r2SCAN meta-GGA gives Sc$_{4}$CoRh$_{2}$Pd (R$\bar{3}$m, rhombohedral) a magnetisation μ$_{0M}$ of 0.099 T and a spin polarisation P(E$_{F}$) of 32 %. r2SCAN meta-GGA gives Ni13Al2 (P-1) a magnetisation μ$_{0M}$ of 0.47 T and a spin polarisation P(E$_{F}$) of -62 %.